Calculated properties

crystal	system	theory	remark	infrared intensity (per cell, field normal to the surface) [km/mol]
hydroxylated α-cristobalite SiO2(101) (single silanols, 4.9 OH/nm²)	band of the O-H stretch of OH bonded to Si (the lower in wavenumber of 2 such; one mode per cell) at the reacting site after the step O-SiMe3* + Al2Me6 → O-Al2Me5* + SiMe4 (earlier: SiMe3(NMe2) binds at O-H and loses NMe2 as HNMe2), simulation cell of 1.6 nm²	rev-vdW-DF2	not checked against measurements; the product may have lower forms	21